Simulation summary

Within r2SCAN+rVV10, a freestanding (101)-oriented ZrO2 thin film 6 cation layers thick, cut from the ferroelectric orthorhombic Pca2_1 phase (polar c axis, 37 Å² surface cell with 3 H2O adsorbed per face and 1 H⁺ moved from the P+ face to the P− face) (remark: not checked against measurements) is found to have an expansion (+) or contraction (−) of the 1–2 cation layer spacing relative to bulk (numbering starts at the face the polarization points toward) of -9.7 %, an expansion (+) or contraction (−) of the 2–3 cation layer spacing relative to bulk (numbering starts at the face the polarization points toward) of 4.6 %, an expansion (+) or contraction (−) of the 3–4 cation layer spacing relative to bulk (numbering starts at the face the polarization points toward) of -2.4 %, an expansion (+) or contraction (−) of the 4–5 cation layer spacing relative to bulk (numbering starts at the face the polarization points toward) of 1.0 % and an expansion (+) or contraction (−) of the 5–6 cation layer spacing relative to bulk (numbering starts at the face the polarization points toward) of -1.9 %.